Simulation summary

Within r2SCAN+rVV10, NH3 adsorbed on fluorinated α-Al2O3(1-102), with 8.2 terminal F and 8.2 bridging F per nm² (coverage 0.82 per nm², intact) (remark: the surface is metastable, as it has a lower form; a bond of the surface opens) is found to have a shortest N_ads–Al_surf bond distance of 1.97 Å, a smallest H-acceptor separation among adsorbate-donated N-H···F hydrogen bonds of 1.88 Å and a largest Δd(N-H) on adsorption of 0.013 Å.
CH3CHNCH3 adsorbed on NiAl(110) exposing both Al and Ni atoms was studied in rev-vdW-DF2, where its smallest bond length between N of the adsorbate and Al of the surface equals 2.07 Å, its carbon–carbon bond length in the adsorbate equals 1.49 Å and its d_max(C-N) within the adsorbate equals 1.46 Å.